With DFT (r2SCAN), we obtain for orthorhombic ZrV [Cmmm] a calculated electronic band gap of 0.00 eV.